DFT results

TiW (space group Cmmm) by DFT-r2SCAN -> modulus of rigidity 56 GPa, tensile modulus 154 GPa